When In2GaAs3 (P6_3mc) (biaxially strained by -1% in the (0001) plane) is calculated with DFT-PBE, the relative change in the (0001) interplanar spacing is 0.459 %.

When Bi2RuFeO6 (R3) (biaxially strained by +3% in the (0001) plane) is calculated with DFT-PBEsol, the relative change in the (0001) interplanar spacing is -4.824 %.

We ran PBE+D3(BJ) on Mo2SSe3 (P-6m2) (biaxially strained by -1% in the (0001) plane) and found that its relative change in the (0001) interplanar spacing is 0.396 %.

When Sn2S2SeTe (P3m1) (-2% biaxial strain in the (0001) plane) is calculated with PBE+D3(BJ), the relative change in the (0001) interplanar spacing is 1.682 %.

We ran DFT-PBEsol on Sc2InAlN4 (R3m) (biaxially strained by +0.5% in the (0001) plane) and found that its relative change in the (0001) interplanar spacing is -0.227 %.

We ran rev-vdW-DF2 on AgAuB2C2 (P-3m1) (biaxially strained by -1% in the (0001) plane) and found that its relative change in the (0001) interplanar spacing is 0.908 %.

When CaPdF6 (R-3) (biaxially strained by -1% in the (0001) plane) is calculated with DFT-PBEsol, the relative change in the (0001) interplanar spacing is 0.743 %.

We ran DFT-PBEsol on Al6P5N (P31m) (+1.2% biaxial strain in the (0001) plane) and found that its relative change in the (0001) interplanar spacing is -0.626 %.

When Mo4S4Se3Te (P3m1) (+2.25% biaxial strain in the (0001) plane) is calculated with PBE+D3(BJ), the relative change in the (0001) interplanar spacing is -0.811 %.

We ran DFT (LDA) on Fe2Pt3 (R-3m) (biaxially strained by -1.5% in the (0001) plane) and found that its relative change in the (0001) interplanar spacing is 3.219 %.

We ran DFT-PBE on CaAgAs (P-62m) (biaxially strained by -1.6% in the (0001) plane) and found that its relative change in the (0001) interplanar spacing is 1.141 %.

We ran DFT (LDA) on Cs2In2Br3F3 (R3m) (biaxially strained by +3.6% in the (0001) plane) and found that its relative change in the (0001) interplanar spacing is -2.613 %.

We ran DFT-PBE on MnGeO3 (R3c) (biaxially strained by -1.2% in the (0001) plane) and found that its relative change in the (0001) interplanar spacing is 1.036 %.

When breithauptite (NiSb) (P6_3/mmc) (biaxially strained by +2% in the (0001) plane) is calculated with DFT-PBEsol, the relative change in the (0001) interplanar spacing is -1.741 %.

We ran DFT-PBEsol on AgCrS2 (R3m) (-4.5% biaxial strain in the (0001) plane) and found that its relative change in the (0001) interplanar spacing is 3.724 %.

We ran DFT-PBEsol on Al6N5P (P3m1) (biaxially strained by +1% in the (0001) plane) and found that its relative change in the (0001) interplanar spacing is -0.677 %.

When V2SSe3 (P3m1) (+2% biaxial strain in the (0001) plane) is calculated with PBE+D3(BJ), the relative change in the (0001) interplanar spacing is -1.090 %.

We ran DFT-PBE on PbSi5N8 (R-3m) (+1.5% biaxial strain in the (0001) plane) and found that its relative change in the (0001) interplanar spacing is -0.557 %.

We ran DFT-PBE on delta-MoN (P6_3mc) (biaxially strained by -3.6% in the (0001) plane) and found that its relative change in the (0001) interplanar spacing is 2.288 %.

We ran DFT-PBEsol on YCo3 (R-3m) (biaxially strained by -1.6% in the (0001) plane) and found that its relative change in the (0001) interplanar spacing is 1.474 %.

When NbW2MoS8 (P3m1) (biaxially strained by +1% in the (0001) plane) is calculated with PBE+D3(BJ), the relative change in the (0001) interplanar spacing is -0.289 %.

When Cs2TiF6 (P-3m1) (biaxially strained by +0.75% in the (0001) plane) is calculated with DFT-PBEsol, the relative change in the (0001) interplanar spacing is -0.692 %.

We ran DFT-PBE on Sn2Si3CGe4 (R3m) (biaxially strained by +1.5% in the (0001) plane) and found that its relative change in the (0001) interplanar spacing is -0.616 %.

When L11 NiCu (biaxially strained by -3.6% in the (0001) plane) is calculated with DFT-PBEsol, the relative change in the (0001) interplanar spacing is 2.406 %.

We ran DFT-PBE on hexagonal MnTe (biaxially strained by +0.8% in the (0001) plane) and found that its relative change in the (0001) interplanar spacing is -0.699 %.

When In2GaAlSb4 (P3m1) (biaxially strained by +2.4% in the (0001) plane) is calculated with DFT-PBEsol, the relative change in the (0001) interplanar spacing is -1.208 %.

We ran DFT-r2SCAN on InAl2As3 (P3m1) (biaxially strained by -3% in the (0001) plane) and found that its relative change in the (0001) interplanar spacing is 1.609 %.

We ran DFT-PBE on Sc2InGaO6 (R3) (biaxially strained by +0.5% in the (0001) plane) and found that its relative change in the (0001) interplanar spacing is -0.444 %.

We ran PBE+D3(BJ) on Mo2Se3Te (P3m1) (biaxially strained by -1% in the (0001) plane) and found that its relative change in the (0001) interplanar spacing is 0.424 %.

When Hf2Zr2NbN5 (R3m) (-3% biaxial strain in the (0001) plane) is calculated with DFT-PBE, the relative change in the (0001) interplanar spacing is 2.876 %.

We ran DFT-PBE on VHfTaC3 (P3m1) (biaxially strained by +1.5% in the (0001) plane) and found that its relative change in the (0001) interplanar spacing is -0.883 %.

When hexagonal CuSe (biaxially strained by -1.2% in the (0001) plane) is calculated with DFT (LDA), the relative change in the (0001) interplanar spacing is 0.555 %.